DFT-LDA predicts that cobalt monosilicide (No. 216) (remark: doubtful: it includes the strain energy of another functional's geometry) has an energy relative to the P213 structure of 1119 meV/atom.
DFT (PBE) predicts that iron monosilicide (No. 194) (wurtzite input cell) (remark: doubtful: it includes the strain energy of another functional's geometry) has an energy relative to the P213 structure of 723.3 meV/atom.
DFT-LDA gives osmium monosilicide (No. 194) (wurtzite input cell) an energy relative to the P213 structure of 917.4 meV/atom.
optB88-vdW gives MnSi (Pm-3m) (remark: doubtful: it includes the strain energy of another functional's geometry) an energy relative to the P213 structure of 143.5 meV/atom.
DFT (PBEsol) gives nickel monosilicide (No. 194) (NiAs-type input structure) (remark: doubtful: it includes the strain energy of another functional's geometry) an energy relative to the P213 structure of 16.43 meV/atom.
PET-OMat-S (machine-learned potential) predicts that MgPt (No. 221) has an energy relative to the P213 structure of -119.7 meV/atom.
BKS (force field) predicts that α-quartz silicon(IV) oxide (No. 154) has an energy relative to the P213 structure of -65.03 meV/atom.